Computed values

Within HSE06-D3(BJ)//r²SCAN+rVV10, the etch step (*O)2Si(CH3)2 + HF(g) + NH3(g) → (*O)2SiF(CH3) + CH4(g) + NH3(g) (HF replacing CH3, with NH3 as the proton's relay) on a-SiO<sub>2</sub> with a surface Si-CH<sub>3</sub> concentration of 4.1 × 10¹⁴ cm⁻² (at the Si that starts bonded to O at 1.64, O at 1.65, C at 1.84 and C at 1.85 Å, whose 1.84 Å bond breaks, 1.45 nm² cell) (remark: not checked against measurements; one patch of a glass that a learned potential made; one site of one small amorphous model) is found to have an energy change on co-adsorbing the two unreacted molecules (negative means bound) of -1.07 eV and an energy of reaction for the most favourable site examined, with reactants and products at infinite separation of -2.18 eV.

Within rev-vdW-DF2//r²SCAN+rVV10, the etch step (*Si)(*SiH)2SiF + HF(g) + NH3(g) → (*Si)(*SiH)SiF2 + *SiH2 + NH3(g) (HF breaking the Si-Si chain bond, with NH3 as the proton's relay) on slab of Si(110) whose top-layer atoms are each capped with one H (1.25 nm² cell) (remark: not checked against measurements) is found to have an energy change on co-adsorbing the two unreacted molecules (negative means bound) of -0.96 eV, a reaction energy ΔE<sub>r</sub> (free reactants → free products) of -0.27 eV, a reaction energy before product desorption (relative to isolated reactants) of -0.58 eV and an E<sub>des</sub> of the gaseous product of 0.31 eV.

The etch step (*Ge)2(*SiH)GeH + H2O(g) + H2O(g) → (*Ge)2(*SiH)Ge(OH) + H2(g) + H2O(g) (H2O replacing H, with a second H2O as the proton's relay) on Si0.5Ge0.5(100)-(2×1), with one H on each dimer atom (1.22 nm² cell) was studied in HSE06-D3(BJ)//r²SCAN+rVV10 (remark: not checked against measurements; one random arrangement of the alloy), where its total co-adsorption energy of the two molecules in the initial state, negative for binding equals -0.58 eV, its reaction energy ΔE = E(separated products) − E(separated reactants) equals 0.13 eV, its ΔE from separated reactants to adsorbed products, prior to desorption equals -0.42 eV and its energy change on desorption of both gaseous products equals 0.55 eV.

The reaction N-MoF5* + NH3 + NH3 → N-MoF4(NH2)* + NH3·HF (co-reactant's ligand exchange; following N-H* + MoF6 → N-MoF5* + HF; the grafted Mo is bonded to one N of the surface; one surface proton has also moved) on β-Si<sub>3</sub>N<sub>4</sub>(0001) substrate with reactive-site densities of 6.0 NH<sub>2</sub>/nm² and 6.0 NH/nm² (1.50 nm² cell) was studied in HSE06-D3(BJ)//r²SCAN+rVV10 (remark: not checked against measurements), where its co-adsorption energy of the two molecules in the initial state, with negative values meaning binding equals -0.93 eV and its energy of the adsorbed products relative to the separated reactants, before desorption equals -0.44 eV.

Within HSE06-D3(BJ)//r²SCAN+rVV10, the etch step *Hf + *OH + HCl(g) + H2O(g) → *Hf-Cl + H2O(g) + H2O(g) (HCl turning OH into H2O, with H2O as the proton's relay) on (-111) surface of hydroxylated monoclinic HfO<sub>2</sub>, 2.3 bridging and 2.3 terminal OH/nm² (1.31 nm² cell) (remark: not checked against measurements) is found to have a total co-adsorption energy of the two molecules in the initial state, negative for binding of -1.43 eV, a reaction energy ΔE = E(separated products) − E(separated reactants) of -0.27 eV, an energy of reaction at the most favorable site found, from isolated reactants to desorbed products of -0.59 eV and a ΔE from separated reactants to adsorbed products, prior to desorption of -2.75 eV.

The etch step (*Ge)(*GeH)2GeF + HF(g) + HF(g) → (*Ge)(*GeH)GeF2 + *GeH2 + HF(g) (HF breaking the Ge-Ge chain bond, with a second HF as the proton's relay) on slab of Ge(110) whose top-layer atoms are each capped with one H (1.36 nm² cell) was studied in HSE06-D3(BJ)//r²SCAN+rVV10 (remark: not checked against measurements), where its energy change on co-adsorbing the two unreacted molecules (negative means bound) equals -0.81 eV, its reaction energy ΔE<sub>r</sub> (free reactants → free products) equals 0.58 eV, its reaction energy before product desorption (relative to isolated reactants) equals 0.21 eV and its E<sub>des</sub> of the gaseous product equals 0.37 eV.